First-principles data

* MgZn3O4 [Cm]: r²SCAN+rVV10 total magnetic moment per atom 0.00 μ_B/atom
* monoclinic InHgAc [C2/m, monoclinic]: DFT (r2SCAN) total magnetic moment per atom 0.00 μ_B/atom
* monoclinic Ga₃Ra₃N₅ [C2/c, monoclinic]: DFT (r2SCAN) total magnetic moment per atom 0.00 μ_B/atom
* Y3U2O10 [C2/m]: DFT (r2SCAN) (remark: the magnetic order is undecided) total magnetic moment per atom 0.07 μ_B/atom
* orthorhombic IrMo₅Ta₆ [Immm, orthorhombic]: DFT (r2SCAN) total magnetic moment per atom 0.00 μ_B/atom
* tetragonal Fe₈V₄Tb [I4/mmm, tetragonal]: DFT (r2SCAN) (remark: 4f moments left out) total magnetic moment per atom 0.85 μ_B/atom
* orthorhombic PdMg₄La [Cmcm, orthorhombic]: DFT (r2SCAN) total magnetic moment per atom 0.00 μ_B/atom
* orthorhombic SiO₂ [P2₁2₁2₁, orthorhombic]: DFT (r2SCAN) total magnetic moment per atom 0.00 μ_B/atom
* orthorhombic PbSe [Cmcm, orthorhombic]: r²SCAN+rVV10 total magnetic moment per atom 0.00 μ_B/atom
* tetragonal Cd₂HgMgTe₄ [I-42m, tetragonal]: r²SCAN+rVV10 total magnetic moment per atom 0.00 μ_B/atom
* BaBiO3 [Pm-3m]: DFT (r2SCAN) total magnetic moment per atom 0.00 μ_B/atom
* orthorhombic IrScGe [Pnma, orthorhombic]: DFT (r2SCAN) total magnetic moment per atom 0.00 μ_B/atom